First-principles data

PET-OMAD-S (machine-learned potential) run on BeCaSe2 [Cm] finished: Voigt–Reuss–Hill shear modulus = 18.08 GPa, Young's modulus (Voigt–Reuss–Hill average) = 47.83 GPa, Poisson's ratio (Voigt–Reuss–Hill average) = 0.323, speed of sound (longitudinal, polycrystalline) = 4.248 km s⁻¹, polycrystalline transverse sound velocity = 2.174 km s⁻¹, Debye temperature ΘD from the average sound velocity = 257.0 K
SevenNet-l3i5 (machine-learned potential) run on AgClCs2 [P4/mmm] (remark: without LO-TO splitting) finished: highest-frequency Γ mode without LO–TO splitting = 85 cm^-1
SevenNet-0 (machine-learned potential) run on La2CrMoO8 [C2], +2% uniaxial strain along [001] finished: strain energy per atom = 1.021 meV/atom, uniaxial stress σ (positive in tension) = 1.012 GPa
DFT (LDA) run on CrV7 [I4/mmm], +3% biaxial strain in the (001) plane, other dimensions held finished: density of states within about 0.2 eV of the Fermi energy = 1.738 states/eV per atom
DFT (PBEsol) run on Na2Se3Ti [Imm2], on the lattice of Ag2TiSe3 finished: lowest ω_opt(Γ) (< 0 if imaginary) = -35.05 cm^-1, mean high-frequency relative permittivity = 5.246, directionally averaged long-wavelength refractive index = 2.291
optB88-vdW run on KGeO6I [P312], +2.4% uniaxial strain along [1-100] finished: strain energy per atom = 3.287 meV/atom, uniaxial stress σ (positive in tension) = 2.806 GPa
SevenNet-l3i5 (machine-learned potential) run on C4Mo2SiZr [P3m1] (remark: doubtful: it relaxed to a cell whose proportions differ from the given one's by over 8%) finished: lowest ω_opt(Γ) (< 0 if imaginary) = 73.77 cm^-1
DFT (LDA) run on BiLaO2Se [P2_1/m] finished: volume per atom = 20.2 Å3/atom
HSEsol+SOC run on Cd2HgZn3S6 [P3m1] finished: calculated lowest direct band-gap energy E_dir = 1.737 eV
DFT (PBEsol) run on Al3IrNiRu [P4mm] finished: (ρλ)_ab = 12.45 10⁻¹⁶ Ω m², ρ0 × λ (∥ c) = 26.12 10⁻¹⁶ Ω m², Poisson's ratio (Voigt–Reuss–Hill average) = 0.263, speed of sound (longitudinal, polycrystalline) = 6.274 km s⁻¹, polycrystalline transverse sound velocity = 3.560 km s⁻¹, Debye temperature ΘD from the average sound velocity = 504.1 K
DFT (r2SCAN) run on Cs4FI3 [Pm-3m] finished: volume per atom = 54.3 Å3/atom
DFT (PBEsol) run on InNaSTe [Cc] finished: volume per atom = 31.2 Å3/atom
SevenNet-0 (machine-learned potential) run on Ca2S2Se2Sn [Pbam] finished: Voigt–Reuss–Hill shear modulus = 16.47 GPa, Young's modulus (Voigt–Reuss–Hill average) = 40.61 GPa, maximum zone-centre phonon frequency ω_max of the modelled cell = 246.0 cm^-1, E_mix (ref. Ca2SnS4 and Ca2SnSe4, both Pbam) = -23.28 meV/atom, Poisson's ratio (Voigt–Reuss–Hill average) = 0.233, speed of sound (longitudinal, polycrystalline) = 3.456 km s⁻¹
MACE-MPA-0 (machine-learned potential) run on LiLuPdSn [F-43m] finished: formation enthalpy = -0.79 eV/atom
hybrid DFT (HSE06) run on chalcopyrite copper gallium sulfide, -1.5% biaxial strain in the (001) plane finished: length of lattice vector a = 5.285 Å, cell length c = 10.71 Å, mass density = 4.381 g/cm³, mean NN distance = 2.293 Å, shortest center-to-vertex distance in the S coordination polyhedron = 2.287 Å, longest S–neighbour distance in the first coordination sphere = 2.311 Å [experiment: unstrained CuGaS2 (I-42d): density 4.369 g/cm³ (single crystal); unstrained CuGaS2 (chalcopyrite, I-42d): a = 5.35 Å (300 K)]
DFT (PBEsol) run on ordered In0.8Al0.2As [R3m] finished: volume per atom = 27.1 Å3/atom